PBEsol gives MgZnSi2O6 in R3 an elastic stiffness c33 of 321.6 GPa and an elastic stiffness c44 of 64.61 GPa.